Calculated properties

* Ga2AlN3 (I-4m2): DFT-PBEsol static dielectric constant κ 9.7
* In₂ScAlN₄ (Cm), on the lattice of In2GaAlN4: DFT-PBE static dielectric constant κ 11.3
* rock-salt lithium fluoride, +1% biaxial strain in the (001) plane, other dimensions held: DFT-PBE static dielectric constant κ 11.9; vs measured: unstrained LiF (cubic, Fm-3m): static permittivity 9
* SnGe₂Si₃N₈ (Pm), at 5 GPa: DFT (r2SCAN) static dielectric constant κ 9.7
* half-Heusler HfPtGe (F4̄3m): DFT-PBE (remark: doubtful) static dielectric constant κ 21.1
* MgZnO₂ (P3m1): DFT-PBEsol static dielectric constant κ 7.6
* Sr2MgWO6 (I4/m), -3% biaxial strain in the (001) plane: DFT (r2SCAN) static dielectric constant κ 18.5
* TiSi₂O₆ (C2), +2% biaxial strain in the (100) plane: DFT-PBEsol static dielectric constant κ 5.5
* rubidium bromide (RbBr) (Pm3̄m), +2% biaxial strain in the (001) plane, other dimensions held: PBEsol+D3(BJ) static dielectric constant κ 7.2; vs measured: unstrained RbBr (Fm-3m): static permittivity 5 (at 2 MHz)
* rosiaite-type lead metaantimonate, +2.4% biaxial strain in the (10-10) plane, other dimensions held: DFT-PBEsol static dielectric constant κ 24.0
* GaAlP₂ (P4̄m2): DFT (LDA) static dielectric constant κ 11.5
* wurtzite MgSe (P63mc): DFT (r2SCAN) static dielectric constant κ 6.7
* magnesium oxide (MgO) (Pm3̄n), -2% biaxial strain in the (001) plane: DFT-PBE static dielectric constant κ 4.5; vs measured: unstrained MgO (Fm-3m): static permittivity 9.8 (bulk)
* Rb₄GaVF₁₂ (P3̄m1), +1.5% uniaxial strain along [0001]: DFT-PBEsol (remark: doubtful) static dielectric constant κ 7.0
* MgCd₂ZnS₄ (P3m1), -1.2% uniaxial strain along [11-20]: DFT-PBEsol static dielectric constant κ 8.7
* HZO (HfZrO₄) (Pc), +0.5% biaxial strain in the (010) plane: DFT (r2SCAN) static dielectric constant κ 19.0; vs measured: Hf0.5Zr0.5O2 (alloy): static permittivity 61 (10 nm film, 1 kHz, zero bias, oxygen-deficient (0.1 s ozone dose), mixed orthorhombic/tetragonal, small-signal capacitance)
* Zn₂SSe (P3m1), at 1.5 GPa: DFT-PBEsol static dielectric constant κ 9.2
* yttrium orthoaluminate (YAlO₃) (R3̄c): DFT-PBEsol static dielectric constant κ 56.5; vs measured: YAlO3 (Pnma): static permittivity 16 (300 K, at 10 GHz)
* CsBa2AsBr2 (P-6m2), +0.75% biaxial strain in the (0001) plane: DFT-PBE (remark: doubtful) static dielectric constant κ 13.1
* spinel CdIn2O4 (Fd-3m): DFT-PBEsol (remark: doubtful) static dielectric constant κ 11.1
* NaAlH4 (I41/a), -4.5% biaxial strain in the (001) plane: DFT-PBE static dielectric constant κ 10.1
* Al₃BN₄ (Cmc2₁): DFT-PBE static dielectric constant κ 9.8
* K₄TiSe₄ (P4̄3m): DFT-PBEsol static dielectric constant κ 7.9
* MgInAlO₄ (R3m), at 4.5 GPa: DFT-PBE static dielectric constant κ 8.8
* AgScO₂ (P6₃/mmc): DFT-PBEsol static dielectric constant κ 13.2
* Al3P2As (P3m1), +0.8% biaxial strain in the (0001) plane: DFT-PBE static dielectric constant κ 10.9
* GeSiO4 (F-43m), on the lattice of ZrSiO4: DFT-PBEsol static dielectric constant κ 5.9
* tungsten dinitride (WN₂) (Fd3̄m), +4.5% uniaxial strain along [001]: DFT-PBE (remark: doubtful) static dielectric constant κ 33.5
* CdZn₄S₃Se₂ (R3m): DFT-PBEsol (remark: doubtful) static dielectric constant κ 9.7
* BiSbSe₃ (Cc): DFT-PBE (remark: doubtful) static dielectric constant κ 46.0
* Mg6S5Te (P3m1): DFT-PBEsol (remark: doubtful) static dielectric constant κ 7.1
* caesium oxide (Cs₂O) (R3̄m), +3% uniaxial strain along [1-100]: DFT-PBE (remark: doubtful) static dielectric constant κ 12.3